DFT results

Task: estimate the SCAN result for a (101) slab of tetragonal Cs2GeCl4Br2 [I4/mmm, #139] (11.9 Å thin film).
Answer: ionization potential (IP) 6.5 eV

Q: What does DFT-PBEsol give for the (11-20) surface of SrHfSb2 [R-3m] (8.4 Å film)?
A: The ionization potential (IP) is 3.8 eV.

Q: What does r2SCAN+D3(BJ)-ATM give for a (100) slab of tetragonal ordered Mg0.5Zn0.5O [P-4m2, #115] (4.9 Å thin film)?
A: The ionization potential (IP) is 5.7 eV.

Q: What does r2SCAN+D3(BJ) give for a (11-20) slab of rhombohedral InZnPS [R3m, #160] (4.0 Å thin film)?
A: The ionization potential (IP) is 5.9 eV.

Task: estimate the DFT-PBEsol result for a (010) slab of monoclinic KMnCl3 (potassium manganese chloride) [P21/m, #11] (7.8 Å thin film) (remark: not the ground state).
Answer: ionization potential (IP) 5.5 eV

Task: estimate the DFT (LDA) result for a (100) slab of tetragonal AlHg2AgS4 [I-42m, #121] (11.5 Å thin film).
Answer: ionization potential (IP) 6.3 eV

Q: What does rMS-RPBEl give for an ultrathin sheet of Mo2TiS5Se (remark: doubtful)?
A: The ionization potential (IP) is 5.9 eV.

Q: What does DFT-HSE06 give for a (11-20) slab of trigonal Sr2RaS3 [P-3m1, #164] (8.7 Å thin film)?
A: The ionization potential (IP) is 4.6 eV.

Q: What does WC give for a (11-20) slab of trigonal CuYMgP2 [P3m1, #156] (4.0 Å thin film)?
A: The ionization potential (IP) is 4.1 eV.

Q: What does r2SCAN+D4 give for a (001) slab of orthorhombic ZnBaCl4 [Pbcn, #60] (6.8 Å thin film)?
A: The ionization potential (IP) is 8.1 eV.

Task: estimate the DFT-HSE06 result for a (10-10)-oriented film of PdGdSb (ca. 8 Å thick, outermost palladium exchanged for nickel).
Answer: ionization potential (IP) 4.7 eV

Q: What does DFT-r2SCAN give for the (110) surface of TiVO4 [I41md] (11.4 Å film)?
A: The ionization potential (IP) is 5.8 eV.

Task: estimate the r2SCAN+D3(BJ) result for a (010) slab of monoclinic Ag4SiSe4 [Cm, #8] (13.2 Å thin film).
Answer: ionization potential (IP) 5.6 eV

Q: What does DFT-HSE06 give for a (001)-oriented film of BiLaO4 (roughly 10 angstroms thick, using the ordered phase's crystallographic axes, outermost oxygen atoms replaced by sulfur)?
A: The ionization potential (IP) is 6.6 eV.

Task: estimate the DFT-r2SCAN result for the (110) surface of NaCoF3 [Cmcm] (8.5 Å film).
Answer: ionization potential (IP) 5.2 eV

Q: What does r2SCAN+rVV10 give for a (100) slab of barite-type potassium tetrafluoroborate (13.0 Å thin film)?
A: The ionization potential (IP) is 8.4 eV.

Q: What does DFT-r2SCAN give for the (100) surface of BaZnTiSe4 [P4/nbm] (8.1 Å film)?
A: The ionization potential (IP) is 6.1 eV.

Q: What does DFT-HSE06 give for a (010) slab of monoclinic Al2Si2O7 [C2/m, #12] (12.2 Å thin film)?
A: The ionization potential (IP) is 8.6 eV.

Task: estimate the HSE12s+SOC result for a (100) slab of tetragonal ordered GaP0.8Sb0.2 [I-4, #82] (8.8 Å thin film).
Answer: ionization potential (IP) 5.1 eV

Task: estimate the DFT-PBEsol result for a (100) slab of tetragonal CaCs2Cl2I2 [I4/mmm, #139] (8.1 Å thin film).
Answer: ionization potential (IP) 5.2 eV

Q: What does v2-sregTM give for the (101) surface of BaPbCl4 [P4/mmm] (4.1 Å film)?
A: The ionization potential (IP) is 7.0 eV.

Q: What does HISS give for an ultrathin sheet of MnMg2Cl6?
A: The ionization potential (IP) is 8.6 eV.

Task: estimate the HISS result for a (001) slab of orthorhombic CoTeO3 (cobalt tellurite) [Pnma, #62] (10.5 Å thin film) (remark: not the ground state).
Answer: ionization potential (IP) 7.1 eV

Q: What does SCAN+rVV10 give for the (010) surface of CdHg4ZnS6 [Cm] (18.4 Å film)?
A: The ionization potential (IP) is 6.0 eV.